Simulation summary

With ωB97X-D3(BJ), we obtain for the gas-phase reaction Si(CH3)3(OCH3) + Si(OH)3(Si(OH)3) → Si(CH3)3(Si(OH)3) + Si(OH)3(OCH3) (second reactant: a molecular model of an oxygen vacancy, which is an Si-Si bond; surface modeled: silica) a distance between the Si and O atoms of the reacting bond in the first reactant of 1.66 angstrom, a Mayer bond order of the reacting Si-O bond in the first reactant of 1.12, a Hirshfeld charge q_Si in reactant 1 of 0.43 e, a length of the Si-Si bond of the second reactant that undergoes reaction of 2.32 angstrom, a Mayer bond order (MBO) of the second reactant's reacting Si–Si bond of 0.88 and a q$_{Hirshfeld}$(Si) at the reaction site in reactant 2 of 0.42 e.

With HSE, we obtain for $\mathrm{Ru_{Sn}}$ in rutile SnO$_{2}$ (lowest-energy configuration for each charge state) (remark: the supercell may bias an open shell's anisotropy; not checked against measurements) a defect level E(+1/0) − E$_{v}$, hydrostatic strain with ΔV/V₀ = -1.5% of 1.388 eV, a defect level E(+1/0) − E$_{v}$, hydrostatic strain with ΔV/V₀ = +1.5% of 1.361 eV, a Fermi level above E$_{V}$ at which the stable charge state changes between +1 and 0, with -2% biaxial strain in the (001) plane of 1.364 eV, a Fermi level above E$_{V}$ at which the stable charge state changes between +1 and 0, with +2% biaxial strain in the (001) plane of 1.416 eV, a CTL (+1/0) referenced to the valence band edge at -1% strain, uniaxial loading along [100] of 1.374 eV and a CTL (+1/0) referenced to the valence band edge at +1% strain, uniaxial loading along [100] of 1.378 eV.

Calculations on loss of one H atom from adsorbed Ti(CH$_{3}$)$_{2}$ to the surface, forming Ti(CH$_{2}$)(CH$_{3}$)* and H*, on Al-terminated Al$_{3}$Ti(110) with r²SCAN+rVV10//rev-vdW-DF2 (remark: this method puts whole depositions too far uphill; may include the slab's own magnetism) yield a reaction energy at infinite separation of the adsorbed species of 0.19 eV.

With HSE, we obtain for $\mathrm{N_{O}}$–$\mathrm{Si_{In}}$ in bixbyite In$_{2}$O$_{3}$ (#206) (charge +1, spin 1/2, on the In site with 6 O at a mean 2.19 Å, about C1 symmetry, nucleus: In with 5 O at 2.13 to 2.40 Å and 1 N at 2.14 Å, 2.14 Å from the atom with the most spin) (remark: this charge is never the stable one) an indium-115 quadrupole coupling constant eQV_zz/h of -168 MHz, an EFG asymmetry parameter η of 0.51, an atomic spin population (Voronoi partitioning) of -0.004 electrons, an atomic s spin population ρ$_{s}$ (PAW sphere) of -0.008 electrons, a local p-channel spin population (PAW-sphere projection) of -0.006 electrons and an integrated d spin density inside the atomic PAW sphere of 0.003 electrons.

Calculations on an In atom (bonded to 6 O at 2.03 to 2.31 Å) in a-In-Ga-O (cation ratio In:Ga = 1:1) (pristine structure from quench run 3) with r²SCAN (remark: such values missed their lab check, which had only other elements; a learned potential made the glass) yield a C_Q(¹¹⁵In) of -235 MHz and an EFG asymmetry parameter η of 0.39.

With r²SCAN, we obtain for a single water molecule introduced into a-Ga$_{2}$O$_{3}$ (remaining whole or reacting to form two -OH groups) (at a site beside a void where it rests at charge 0 as two hydroxyls, with O bonded to Ga at 1.90 Å, Ga at 1.97 Å, and O bonded to Ga at 1.91 Å, Ga at 2.02 Å, Fermi level at the conduction band minimum, against water vapour) (remark: a learned potential made the glass; not checked against measurements, and a related check on crystals missed; without dispersion; one site in one model) a formation energy of the defect in the 0 charge state of -0.75 eV.

With r²SCAN-D4//ωB97X-D3(BJ), we obtain for gaseous NbO(NH2) (name: amidooxoniobium) (remark: not checked against measurements; a ground state's spin is unsure) an AEA of 0.97 eV and an anion vertical detachment energy of 1.16 eV.

Calculations on Si on Co's site in hcp Co (P63/mmc) with GGA-PBEsol yield a solute local moment of -0.1 μ_B and a defect-induced change in total magnetic moment of -3.5 μ_B.

Calculations on the reaction IrCl(CO)3* + Zn(C2H5)* → Zn(C2H5)Cl* + Ir(CO)3* on Ir(111) with rev-vdW-DF2 (remark: this method puts whole depositions too far uphill; a bond is so stretched that an adsorbate may be little more than its pieces) yield a reaction energy at infinite separation of the adsorbed species of 0.04 eV.

With HSE06 on r²SCAN geometries, we obtain for an O atom (bonded to 3 In; 3.33 Å from the defect) at interstitial H (charge +1; as a hydroxyl; nearest metals Ga at 2.3 Å, Ga at 2.3 Å, Zn at 2.5 Å, In at 2.9 Å and In at 3.0 Å) in low-density amorphous structure of InGaZnO$_{4}$ at 5.53 grams per cubic centimetre (remark: such values missed their lab check; a learned potential made the glass; includes a lasting rearrangement of the glass) a ¹⁷O quadrupole coupling C_Q (eQV_zz/h) of 4.57 MHz.

With rev-vdW-DF2, we obtain for the dissociation step *CCHCCHC → *CHCCHC + *C on the (10$\bar{1}$1) facet of Ru (remark: not checked against measurements) a reaction energy at infinite separation of the adsorbed species of -0.76 eV.

Calculations on the reaction Si-C + HF → Si-F + H-C of one molecule with one Si-C bond in hydrogenated amorphous silicon carbide (SiC:H) with 42% H (modelled as Si40C44H60) (at one 1.9 Å bond picked for a low transition state, with the attacked Si bonded to 4 C, and the leaving C to 4 Si at angles of 84°, 104° and 136° to the bond) with r²SCAN+rVV10 (remark: this method missed its lab check on reaction energies; the glass is a bond-switching model) yield a reaction energy ΔE referenced to the isolated molecule and the bare glass, negative if favorable of -1.15 eV.

With rev-vdW-DF2, we obtain for the reaction AlH(dmap)* → Al(dmap)* + H* on Al/Ni-terminated NiAl(110) (dmap: 1-dimethylamino-2-propoxide) (remark: this method puts whole depositions too far uphill) a reaction energy at infinite separation of the adsorbed species of -0.01 eV.

Calculations on the gas-phase addition Nb((CH3)3CN)(N(CH3)2)3 + HCl → Nb((CH3)3CNH)(N(CH3)2)3Cl with transition-state theory with Eckart tunneling on PBE0-D3(BJ)//ωB97X-D3(BJ) (remark: not checked against measurements; overstated, as the saddle lies below the reactants; may be far slower at low pressure) yield a log₁₀[k$_{∞}$(100 °C)/(cm³ molec⁻¹ s⁻¹)] of -9.4, a log₁₀[k$_{∞}$(200 °C)/(cm³ molec⁻¹ s⁻¹)] of -9.4, a log₁₀[k$_{∞}$(300 °C)/(cm³ molec⁻¹ s⁻¹)] of -9.6 and a log₁₀[k$_{∞}$(400 °C)/(cm³ molec⁻¹ s⁻¹)] of -9.9.

Calculations on MeOH adsorbed on α-cristobalite SiO2(101) with 4.9 Si-CH3 per nm² (non-dissociative adsorption, θ = 0.61 nm⁻²) with ωB97M-V//r²SCAN+rVV10 (remark: not checked against measurements) yield an adsorption energy, defined as E(adsorbate/surface) − E(surface) − E(free adsorbate) of -0.40 eV.

With r²SCAN+rVV10, we obtain for wurtzite GaN with Zn on 12.5% of the cation sites and Mo on 4.17% of the cation sites (stress-free, one quasi-random Ga40Zn6Mo2N48 cell) a mean in-plane Born effective charge of Ga (plane normal to c) of 2.71 e, an average cc component of the Born effective charge tensor of Ga of 2.83 e, a mean in-plane Born effective charge of Zn (plane normal to c) of 1.94 e, an average cc component of the Born effective charge tensor of Zn of 2.11 e, a mean in-plane Born effective charge of Mo (plane normal to c) of 3.33 e and an average cc component of the Born effective charge tensor of Mo of 4.33 e.